DFT results

Calculations on Ce_Sr in Sr3WN4 (Pmn2_1) (Wyckoff position 4b at (0.24, 0.33, 0.5), most favourable chemical potential limit for the defect) with r2SCAN with HSE06 band edges (remark: further charges may be stable) yield an E_form at the VBM (q = +2) of -2.27 eV, an E_form at the VBM (q = +1) of -1.07 eV and an E_form at the VBM (q = 0) of 1.52 eV.
With r2SCAN+rVV10 with HSE06 band edges, we obtain for Fe_Ga in ordered Ga0.5Al0.5Sb (I-42d) (in the growth regime where the defect forms most readily) an E_form at the VBM (q = +1) of 2.00 eV, an E_form at the VBM (q = 0) of 1.36 eV, an E_form at the VBM (q = -1) of 1.87 eV and an E_form at the VBM (q = -2) of 3.12 eV.
With r2SCAN with HSE06 band edges, we obtain for Yb_Ag in AgZn2AlSe4 (I-42m) (in the growth regime where the defect forms most readily) an E_form at the VBM (q = +2) of -0.21 eV and an E_form at the VBM (q = -1) of 5.35 eV.
With r2SCAN with HSE06 band edges, we obtain for V_Ga in Ga4SiO8 (C2/m) (Wyckoff position 4i (0.46, 0, 0.28), at the chemical potential limit that most favours the defect) an E_form at the VBM (q = +3) of 2.30 eV, an E_form at the VBM (q = +2) of 2.51 eV, an E_form at the VBM (q = +1) of 3.43 eV, an E_form at the VBM (q = -2) of 7.64 eV and an E_form at the VBM (q = -3) of 10.53 eV.